Computed values

ZnGaN₂ [P4̄m2]; BEEF-vdW (remark: doubtful: the cell and its end members may not have kept one structure); mixing energy relative to ZnN and GaN in the F4̄3m structure: 5.760 meV atom⁻¹